Calculated properties

At the HISS level, hafnium indium carbide MAX phase [P6₃/mmc, hexagonal] shows a mean atomic volume of 17.5 Å^3/atom.
At the PET-MAD-S 1.6 (machine-learned potential) level, Mg4TiAg [P4/mmm] shows a mean atomic volume of 19.8 Å^3/atom.
According to DFT (r2SCAN), GaHf₃Zn₂ [P4/mmm, tetragonal] has a mean atomic volume of 17.8 Å^3/atom.
According to SevenNet-0 (machine-learned potential), CuHfN₂ [P3m1, trigonal] has a mean atomic volume of 12.0 Å^3/atom.
At the DFT (PBEsol) level, ordered SrS₀.₂₅Se₀.₇₅ [P4/mmm, tetragonal] shows a mean atomic volume of 29.0 Å^3/atom.
At the r2SCAN+D3(BJ) level, S₃SnTeZr [P3m1, trigonal] shows a mean atomic volume of 25.2 Å^3/atom.
At the MACE-MPA-0 (machine-learned potential) level, ordered LiBa₀.₅Ca₀.₅Sb₀.₇₅As₀.₂₅ [Cm, monoclinic] shows a mean atomic volume of 26.9 Å^3/atom.
At the WC level, Pd5Au2Cu [I4/mmm] shows a mean atomic volume of 14.8 Å^3/atom.